First-principles data

We ran r²SCAN on r²SCAN+rVV10 geometries on a Cl atom (bonded to Hf; accepting an H bond from O; one of 4 alike) of intact adsorbed HfCl4 on hydroxylated (111)-oriented MgO slab with 13.1 bridged OH groups per nm² (surface coverage 1.09 nm⁻²) and found that its Bader charge of Cl (ground state) is -0.67 e, its Bader charge of Cl (with the core hole, counting its charge) is 0.06 e, its adsorbate's gain of Bader electrons with the core hole (which overstates the charge transfer) is 0.17 and its range of the initial-state Cl 2p3/2 shifts over the like atoms (highest less lowest) is 0.09 eV.